r2SCAN+rVV10 predicts that ZnNb₄Ti₄ (100) in No. 139 (film thickness 9.4 Å) has a calculated band gap of 0.0 eV.
r2SCAN gives ordered InP₀.₈As₀.₂ (11-20) in No. 166 (film thickness 7.7 Å) a calculated band gap of 0.0 eV.
HSE06 gives ZrHf₂Sc₈ (110) in No. 2 (film thickness 8.6 Å) a calculated band gap of 0.0 eV.
HSE06 gives ordered Hg₀.₇₅Zn₀.₁₂₅Cd₀.₁₂₅Te in No. 1 a calculated band gap of 0.3 eV.
HSE06 gives Sn₂In₂AuSb (11-20) in No. 166 (film thickness 10.8 Å) a calculated band gap of 0.0 eV.
AM05 predicts that BaSrRhH5 in Imm2 has a calculated band gap of 0.6 eV.
HISS predicts that LuPO₄ (001) in No. 88 (film thickness 11.0 Å) has a calculated band gap of 7.6 eV. As measured, bulk LuPO4 (I41/amd) has a band gap of 8.27 eV (approximate).
PBEsol predicts that GdTe₂ (100) in No. 129 (film thickness 4.4 Å) has a calculated band gap of 0.0 eV.
PBEsol gives the (101) surface of RuRh2Ga3 in P4/mmm (8.5 Å film) a calculated band gap of 0.0 eV.
HSE06 gives a (100) surface slab of Pt₅Ti (approximately 10 Å thick) a calculated band gap of 0.0 eV.
r2SCAN gives PtCoGe₄ in No. 166 a calculated band gap of 0.0 eV.
PBEsol+U predicts that Hf₃La₄O₁₂ in No. 148 has a calculated band gap of 4.2 eV.
HSE12s predicts that TlCdF2Br in P4mm has a calculated band gap of 3.8 eV.
PBEsol gives Al₃Y₂Si₂ (100) in No. 12 (film thickness 19.8 Å) a calculated band gap of 0.0 eV.
r2SCAN predicts that SnAg₂Ca in No. 59 (remark: doubtful: it relaxed to a cell whose proportions differ from the given one's by over 8%) has a calculated band gap of 0.0 eV.
HSE06 predicts that ordered Cs₀.₅Rb₁.₅LiSb in No. 6 has a calculated band gap of 1.3 eV.
HSE06+D3(BJ) gives IrLi₂I₆ in No. 162 (remark: doubtful: a missing or small moment may come from starting with too little spin, or none) a calculated band gap of 0.0 eV.
optB88-vdW predicts that a (11-20) film of Pd2AsTe (about 8 Å thick, with S for the outermost Te) has a calculated band gap of 0.0 eV.
rev-vdW-DF2 predicts that a sheet of TiVSnS6 in R3 (2 layers) has a calculated band gap of 0.0 eV.
HSEsol gives ordered Cd₀.₈Hg₀.₂S₀.₆Se₀.₄ (100) in No. 44 (film thickness 8.4 Å) a calculated band gap of 2.1 eV.
PBEsol gives AuZr₈ in No. 139 a calculated band gap of 0.0 eV.
HSE06 gives ordered Cd₀.₅Hg₀.₅Te (110) in No. 122 (film thickness 13.8 Å) a calculated band gap of 1.4 eV.
TPSSh gives ordered As₂Te₀.₅S₂.₅ in No. 8 a calculated band gap of 1.3 eV.
N12-SX gives the (11-20) surface of CdS in R3m (8.2 Å film) a calculated band gap of 2.9 eV. In experiments on bulk CdS (P63mc), the band gap is 2.42 eV (bulk).
HSE06 gives InAgTi (001) in No. 12 (film thickness 9.6 Å) a calculated band gap of 0.0 eV.
HSE06 predicts that the (110) surface of Sr5CaZn4 in P4/mmm (8.2 Å film) has a calculated band gap of 0.0 eV.
PBEsol predicts that CuKCl₂ in No. 166 has a calculated band gap of 3.1 eV.
r2SCAN predicts that Al₃Zn₂Y₃ in No. 63 has a calculated band gap of 0.0 eV.
HISS gives a (10-10) surface slab of Hf₆Sb₂As (~13 Å thick, indexed on the ordered crystal's axes, outermost Hf replaced by Nb) a calculated band gap of 0.0 eV.
HSE06+D3 predicts that a freestanding sheet of ReMoTaSe₆ in No. 8 (2-layer stack) has a calculated band gap of 1.4 eV.
GW (G₀W₀@r2SCAN) gives Cs₂GeBr₆ (111) in No. 225 (film thickness 12.3 Å) a calculated band gap of 4.2 eV.
HSE06 gives InKSbH in No. 160 a calculated band gap of 1.4 eV.